DFT results

Within rSCAN, NiAsSe in P213 (at 8 GPa) is found to have a N(E) within ~0.4 eV of EF of 0.446 states/eV per atom.
hexagonal LaAl2P in P6222 was studied in DFT-LDA, where its N(E) within ~0.4 eV of EF equals 0.592 states/eV per atom.
Within rev-vdW-DF2, trigonal Au3Bi2PS6 in P-3m1 is found to have a N(E) within ~0.4 eV of EF of 0.254 states/eV per atom.
hexagonal Mn2AuNiSb2 in P-62m was studied in DFT (PBEsol), where its N(E) within ~0.4 eV of EF equals 0.671 states/eV per atom, its spin polarisation of the electronic states near the Fermi level equals -24.14 % and its highest spin moment of any atom equals 3.799 μ_B.
Within DFT (PBEsol), orthorhombic ZrTaW2Si8 in C222 (under uniaxial strain of -3% in the [100] direction) is found to have a N(E) within ~0.4 eV of EF of 0.380 states/eV per atom and an applied uniaxial stress (σ > 0 for tension) of -5.258 GPa.
Within DFT (PBE), orthorhombic MoRuN2 in Cmc21 (biaxially strained by -2% in the (001) plane) is found to have a N(E) within ~0.4 eV of EF of 0.542 states/eV per atom, a strain energy per atom of 13.00 meV per atom and a mean in-plane stress (negative in compression) of -10.57 GPa.
orthorhombic IrRu3O8 in Cmmm was studied in DFT (PBEsol), where its N(E) within ~0.4 eV of EF equals 0.546 states/eV per atom.
Within PBE+D3(BJ), trigonal ordered Ga0.5Al0.5BN2 in P3m1 is found to have a N(E) within ~0.4 eV of EF of 0.271 states/eV per atom.
hexagonal WMo2N3 in P63/mmc (biaxially strained by -0.8% in the (0001) plane) was studied in r2SCAN meta-GGA, where its N(E) within ~0.4 eV of EF equals 0.441 states/eV per atom.
Within DFT-LDA, tetragonal Cu2CoSiS4 in I-42m (at a pressure of 2.5 GPa) is found to have a N(E) within ~0.4 eV of EF of 0.461 states/eV per atom and a highest spin moment of any atom of 1.793 μ_B.
Within r2SCAN meta-GGA, Hf3Zr3AlSn in R-3 is found to have a N(E) within ~0.4 eV of EF of 1.085 states/eV per atom.
orthorhombic TaNbMoP3 in Amm2 (under uniaxial strain of -1% in the [100] direction) was studied in r2SCAN meta-GGA, where its N(E) within ~0.4 eV of EF equals 0.341 states/eV per atom, its strain energy per atom equals 1.425 meV per atom and its applied uniaxial stress (σ > 0 for tension) equals -3.192 GPa.